Simulation summary

Within DFT-r2SCAN, one added water molecule (whole or as two hydroxyls) in amorphous In-Zn oxide (In:Zn = 1:3) (Fermi level at the conduction band minimum, against water vapour) (remark: a learned potential made the glass; not checked against measurements, and a related check on crystals missed; without dispersion; the sites that gave a value needn't be typical) is found to have a standard deviation over sites beside voids of the formation energy (charge 0, as a whole molecule) of 0.30 eV.

an interstitial H2 molecule in amorphous In-Ga-Zn oxide (In:Ga:Zn = 5:1:6) (Fermi level at the conduction band minimum, against H2 gas) was studied in DD-PBE0 (remark: a learned potential made the glass; not checked against measurements), where its SD of ΔE_f over void-adjacent sites (q = 0, no H2 dissociation) equals 0.13 eV.

molecular N2 trapped interstitially in an amorphous In/Ga/Zn oxide, In:Ga:Zn = 4:2:3 (n-type limit with E_F at the CBM, vs. N2 gas) was studied in HISS (remark: a learned potential made the glass; not checked against measurements; without dispersion), where its standard deviation of the defect formation energy over void-adjacent sites (q = 0) equals 0.40 eV.

Within DFT-r2SCAN, one added water molecule (whole or as two hydroxyls) in amorphous In-Ga-Zn oxide (In:Ga:Zn = 3:1:2) (Fermi level at the conduction band minimum, against water vapour) (remark: a learned potential made the glass; not checked against measurements, and a related check on crystals missed; without dispersion) is found to have a standard deviation over sites beside voids of the formation energy (charge 0, as two hydroxyls) of 0.43 eV and a standard deviation over sites beside voids of the formation energy (charge 0, as a whole molecule) of 0.22 eV.

the N2 interstitial in amorphous In-Ga oxide with a cation ratio of In:Ga = 2:1 (n-type limit with E_F at the CBM, vs. N2 gas) was studied in HISS (remark: a learned potential made the glass; not checked against measurements; without dispersion), where its standard deviation of the defect formation energy over void-adjacent sites (q = 0) equals 0.68 eV.